Crystal  Space group  Functional  Remark  Highest phonon wavenumber at q = 0 (without LO–TO splitting) [cm⁻¹]
pyrite-type CdS2  Pa-3  DFT (PBEsol)  without LO-TO splitting  489